Calculated properties

Crystal  Symmetry  Theory  Result
antiperovskite Sc3InN  Pm-3m  PET-OMAD-S (machine-learned potential)  Voigt–Reuss–Hill shear modulus 80.62 GPa; Young's modulus (Voigt–Reuss–Hill average) 193.7 GPa; elastic constant C11 215.2 GPa; elastic constant C12 54.42 GPa; elastic constant C44 80.75 GPa; ν (Hill average) 0.201
Pb2SnS2Se  P-3m1  rev-vdW-DF2  ΔHf -0.60 eV/atom